crystal, space group, case, theory, remark, result
monoclinic MgZnO2, "Pm, #6", "neutral zinc vacancy (site 2 of 3), 24-atom cell", DFT (r2SCAN), -, total magnetic moment per cell 2 Bohr magnetons; highest spin magnetic moment among all atomic sites 0.459 Bohr magnetons
monoclinic VSnS4, "P2/m, #10", -, PBE+D3(BJ), -, total magnetic moment per atom 0.13 μB/atom
L10 NiCu (101), "P4/mmm, #123", 12.0 Å film, DFT (PBEsol), doubtful, DOS near E_F (about ±0.2 eV) 1.231 states/eV per atom
monoclinic GeSn4SiN8, "Pm, #6", -, MACE-MPA-0 (machine-learned potential), -, formation energy from the elements -0.02 eV atom⁻¹